Calculated properties

HSEsol gives the (10-11) face of La2CuAl6Si4 (lanthanum copper aluminum silicide) (#166) (7.2 Å film) a N(E) within ~0.2 eV of E_F of 0.243 states/eV per atom.
GGA-PBEsol gives the (100) face of RuB (ruthenium boride) (#109) (8.5 Å film) a N(E) within ~0.2 eV of E_F of 0.685 states/eV per atom.
r2SCAN meta-GGA gives the (001) surface of AuSn2 (C2/c) (4.3 Å film) a N(E) within ~0.2 eV of E_F of 0.411 states/eV per atom.
r2SCAN meta-GGA gives the (11-20) face of Ba-Au-Cu compound Ba2AuCu (#160) (11.4 Å film) a N(E) within ~0.2 eV of E_F of 0.634 states/eV per atom.